{"formula": "Pb2HgF6", "sg": "Immm, No. 71", "case": "(100) surface, thickness t = 8.2 Å", "xc": "PBEsol", "E_surf [J m⁻²]": 0.2}
{"formula": "InAlAsSb", "sg": "Pmmn, No. 59", "case": "(100) surface, thickness t = 12.5 Å", "xc": "PBEsol", "remark": "doubtful", "E_vac − EF [eV]": 4.2}
{"formula": "Nb3WPt2Al6", "sg": "R3m, No. 160", "xc": "PBEsol", "average DOS within approximately ±0.4 eV of the Fermi level [states/eV per atom]": 0.406, "Hill shear modulus [GPa]": 119.8, "polycrystalline Young's modulus (Hill) [GPa]": 296.2, "maximum phonon frequency at Γ (simulation cell) [cm-1]": 560.7, "E_mix (ref. W2PtAl3 and Nb2PtAl3, both R-3m) [meV atom⁻¹]": -16.74, "Poisson's ratio (Voigt–Reuss–Hill average)": 0.236}
{"formula": "CaPbAg2Bi2", "sg": "Cm", "xc": "WC", "theoretical band gap [eV]": 0.0}
{"formula": "Co2P2O7", "sg": "C2/m", "xc": "PBEsol+DMFT", "max. long-lived d moment (PM state) [μ_B]": 2.908, "highest instantaneous on-site magnetic moment of the d electrons [μ_B]": 2.924}
{"formula": "HfTi3Zn8", "sg": "P3m1, No. 156", "case": "neutral hafnium on the zinc site (site 1 of 4), 36-atom supercell", "xc": "r2SCAN", "average DOS within approximately ±0.4 eV of the Fermi level [states/eV per atom]": 0.469, "DOS spin polarization near EF [%]": -9.28, "cell spin magnetic moment [μ_B]": 14.74, "maximum local spin moment [μ_B]": 1.346}
{"formula": "BaBiO3", "sg": "P-1, No. 2", "case": "substitutional selenium impurity at the bismuth site (site 2 of 2), 1 of 6 replaced", "xc": "PBEsol", "average DOS within approximately ±0.4 eV of the Fermi level [states/eV per atom]": 0.106}
{"formula": "LaPt4Ag", "sg": "F-43m, No. 216", "case": "substitutional zinc impurity at the silver site, 1 of 8 replaced", "xc": "PBEsol", "average DOS within approximately ±0.4 eV of the Fermi level [states/eV per atom]": 0.547}
{"formula": "Cd2ZnSe3", "sg": "P3m1", "xc": "r2SCAN", "lattice parameter a [Å]": 4.216, "lattice parameter c [Å]": 10.42}
{"formula": "Ca2PtGe2", "sg": "C2/m, No. 12", "case": "neutral platinum on the germanium site (9-fold site), 30-atom supercell", "xc": "PBEsol", "average DOS within approximately ±0.4 eV of the Fermi level [states/eV per atom]": 0.438}
{"formula": "Zr3NiCu2Al3", "sg": "P-62m", "case": "(10-10) surface, 11.2 Å film", "xc": "BEEF-vdW", "average DOS within approximately ±0.2 eV of the Fermi level [states/eV per atom]": 0.707}
{"formula": "Al6P5Sb", "sg": "C2, No. 5", "xc": "BEEF-vdW", "conduction-band effective mass [m₀]": 0.32}